Computed values

Task: estimate the r2SCAN result for an O atom (bonded to 2 In and 2 Ga at 1.92 to 2.16 Å) in amorphous InGaZnO4 (defect-free, quenched sample 5) (remark: such values missed their lab check; a learned potential made the glass).
Answer: ¹⁷O quadrupolar coupling constant C_Q 2.50 MHz and quadrupolar asymmetry parameter η<sub>Q</sub> 0.29

Q: What does LAK on r²SCAN geometries give for an O atom (bonded to 4 In; 3.00 Å from the defect) at an O vacancy holding one H (charge +1; as H on metal; the missing O was bonded to 3 In and 1 Ga; nearest metals In at 2.1 Å, In at 2.4 Å, In at 2.5 Å, Ga at 3.2 Å and Ga at 3.4 Å) in amorphous In-Ga oxide (In:Ga = 3:1) (remark: such values missed their lab check; a learned potential made the glass; includes a lasting rearrangement of the glass)?
A: The ¹⁷O quadrupolar coupling constant C_Q is -2.73 MHz.

Q: What does r2SCAN give for an O atom (bonded to 2 In and 2 Zn; 3.12 Å from the defect) at interstitial H (charge +1; as a hydroxyl; nearest metals Zn at 2.4 Å, In at 2.5 Å, Ga at 2.6 Å, Ga at 2.9 Å and In at 2.9 Å) in amorphous oxide with a metal composition of In:Ga:Zn = 3:1:2 (remark: such values missed their lab check; a learned potential made the glass; includes a lasting rearrangement of the glass)?
A: The ¹⁷O quadrupolar coupling constant C_Q is 3.76 MHz and the quadrupolar asymmetry parameter η<sub>Q</sub> is 0.46.

Task: estimate the LAK on r²SCAN geometries result for an O atom (bonded to 1 In and 3 Zn; 3.00 Å from the defect) at an O vacancy holding one H (charge +1; as H on metal; the missing O was bonded to 4 Zn; nearest metals Zn at 1.9 Å, Zn at 2.1 Å, Zn at 2.4 Å, Zn at 2.8 Å and Zn at 2.9 Å) in amorphous oxide with a metal composition of In:Ga:Zn = 1:1:4 (remark: such values missed their lab check; a learned potential made the glass).
Answer: ¹⁷O quadrupolar coupling constant C_Q -3.12 MHz

Task: estimate the r2SCAN result for an O atom (bonded to 3 Ga at 1.92 to 2.03 Å) in amorphous Ga2O3 (defect-free, quenched sample 2) (remark: such values missed their lab check; a learned potential made the glass).
Answer: ¹⁷O quadrupolar coupling constant C_Q 3.36 MHz and quadrupolar asymmetry parameter η<sub>Q</sub> 0.45